Computed values

crystal & system & method & remark & result \\
\hline
SiMe3Cl adsorbed on fluorinated MgO(111), with 13.1 bridging F per nm² & undissociated, 1.09 molecules/nm² & r2SCAN+rVV10 & not checked against measurements & adsorption energy E$_{ads}$ (negative = exothermic) -0.30 eV \\
CH$_3$ adsorbed on the silicon-terminated (112) face of tetragonal WSi$_2$ already covered with 6.4 bromine atoms per square nanometer & A = 1.24 nm² & r2SCAN+rVV10//rev-vdW-DF2 & the same calculation in rev-vdW-DF2 missed its lab check on clean surfaces; the surface itself rearranges; the layer rearranges into a higher form than its reference, and a lower one may exist; the layer has a lower arrangement that the search missed & E$_{ads}$ (negative if bound) -1.97 eV; adsorption energy relative to that on the clean surface (positive = destabilized) 0.90 eV \\
BCl3 adsorbed on fluorinated wurtzite ZnO(0001), with 5.6 bridging F per nm² & coverage 0.92 per nm², intact & rev-vdW-DF2//r2SCAN+rVV10 & not checked against measurements; the slab has an unscreened polarization field; a bond of the surface opens & adsorption energy E$_{ads}$ (negative = exothermic) -1.95 eV \\
N$_2$/hydroxylated m-HfO$_2$(001), bridging OH density 7.6 nm⁻² & undissociated, 0.95 molecules/nm² & RPBE-D3//r2SCAN+rVV10 & not checked against measurements & adsorption energy E$_{ads}$ (negative = exothermic) -0.12 eV \\